DFT results

GaOF (#14)
functional: DFT-r2SCAN
electron mass (at 2° from [101]): 0.34 m_e
electron mass (across that direction): 0.37 m_e

Pd₂NiAs₄ (#12)
functional: DFT-r2SCAN
mean Bader basin volume (Ni): 11.1 Å³
mean Bader basin volume (Pd): 16.7 Å³
mean Bader basin volume (As): 18.2 Å³

InTi₄ (#71)
functional: DFT-r2SCAN
net magnetic moment: 0.0 μB per atom

CuPtLa₂As₂O₂ (#115)
functional: DFT-r2SCAN
formation energy: -2.0 eV per atom

Ga₇Ni₃ (#229)
functional: DFT-r2SCAN
volume: 15 Å³ per atom

LaS₂H (#11)
functional: DFT-r2SCAN
quadrupole coupling size (H): 0.154 MHz
highest NQR line (H): 0.116 MHz

Pt₂Zn₂O₇ (#227)
functional: DFT-r2SCAN
field gradient Vzz (Zn): -3.89 ×10²¹ V/m²
field gradient's asymmetry (Zn): 0.00
quadrupole coupling size (Zn): 11.5 MHz
highest NQR line (Zn): 3.44 MHz

La6Ir3Pd (P21/m), 193Ir Mössbauer spectrum
functional: DFT-r2SCAN
mean isomer shift against Ir metal: 3.53 mm/s

SnY₆Te₂Se₃ (#12)
functional: r2SCAN+rVV10
interband ε2 (0.5 eV): 27
interband ε2 (0.75 eV): 20
interband ε2 (1 eV): 19
interband ε2 (1.25 eV): 8.4
interband ε2 (1.5 eV): 6.7
interband ε2 (2 eV): 7.0

Cd₃Tl₄F₁₀ (#139)
functional: DFT-r2SCAN
energy above hull: 15 meV/atom
cohesive energy: 3.40 eV/atom
density: 7.36 g/cm³
formation energy with spin-orbit coupling: -2.152 eV/atom

PtMnTi₂ (#123)
functional: DFT-r2SCAN
interband ε2 (3 eV): 25
interband ε2 (5 eV): 11

Ag₃MgSr₂ (#69)
functional: DFT-r2SCAN
states at the Fermi level per eV per atom of its element (Sr 4d): 0.64
states at the Fermi level per eV per atom of its element (Ag 4d): 0.028

RaFeF6 (C2/m)
functional: r2SCAN+U
other spins edge below the valence band top: 0.95 eV
other spins edge above the conduction band bottom: 1.86 eV

K₃Rb₂CsF₆ (#12)
functional: DFT-r2SCAN
electron density of states mass: 0.50 m_e
effective density of conduction states at 300 K: 8.8e+18 per cm³
distance to the next conduction band: 0.90 eV
hole mass: 7.8 m_e
hole density of states mass: 10 m_e
effective density of valence states at 300 K: 8.1e+20 per cm³

Mo₂ScBa₃O₉ (#8)
functional: r2SCAN+U
largest spin moment within a sphere: 1.02 μB

RhPdGeO₆ (#102)
functional: DFT-r2SCAN
field gradient Vzz (Rh): -11.2 ×10²¹ V/m²
field gradient's asymmetry (Rh): 0.26
field gradient Vzz (Ge): 3.38 ×10²¹ V/m²
field gradient's asymmetry (Ge): 0.39
quadrupole coupling size (Ge): 16.0 MHz
highest NQR line (Ge): 2.64 MHz

TaCrLaCaO₆ (#7)
functional: r2SCAN+U
hole mass (at 25° from the normal to the bc plane): 6.3 m_e
hole mass (along b): 41 m_e
hole mass (at 5° from [10−1]): 46 m_e

GaCaGe (#12)
functional: DFT-r2SCAN
nearest neighbours (Ga–Ge): 2.57 Å
nearest neighbours (Ca–Ge): 2.97 Å

Ba2ScV3O11 (P21/c)
functional: DFT-r2SCAN
electrons per atom (filled shells, Ba 5p): 5.9
band centre from the valence band top (filled shells, Ba 5p): -9.94 eV
electrons per atom (filled shells, Sc 3d): 1.1
band centre from the valence band top (filled shells, Sc 3d): -2.58 eV
electrons per atom (filled shells, V 3d): 3.0
band centre from the valence band top (filled shells, V 3d): -2.98 eV

RhLiCs₂H₆ (#164)
functional: r2SCAN + spin-orbit coupling
valence spin splitting: 0.00 meV
valence spin splitting coefficient α: 0.00 eV Å
conduction spin splitting: 0.00 meV
conduction spin splitting coefficient α: 0.00 eV Å

Mo₄LuNa₅O₁₆ (#88)
functional: r2SCAN + spin-orbit coupling
valence spin splitting: 0.00 meV
valence spin splitting coefficient α: 0.00 eV Å
conduction spin splitting: 0.00 meV
conduction spin splitting coefficient α: 0.00 eV Å

cubic RbCdF3 (Pm-3m)
functional: DFT-r2SCAN
field gradient Vzz (Rb): 0.00 ×10²¹ V/m²
field gradient Vzz (Cd): 0.00 ×10²¹ V/m²
field gradient Vzz (F): 7.90 ×10²¹ V/m²
field gradient's asymmetry (F): 0.00

VPdRb₂S₄ (#70)
functional: r2SCAN+rVV10
quadrupole coupling size (V): 2.85 MHz
highest NQR line (V): 0.571 MHz
field gradient Vzz (S): 7.34 ×10²¹ V/m²
field gradient's asymmetry (S): 0.43
quadrupole coupling size (S): 12.3 MHz
highest NQR line (S): 6.34 MHz

Co₂SrGeN (#63)
functional: DFT-r2SCAN
field gradient Vzz (N): 1.90 ×10²¹ V/m²
field gradient's asymmetry (N): 0.67
quadrupole coupling size (N): 0.939 MHz
highest NQR line (N): 0.863 MHz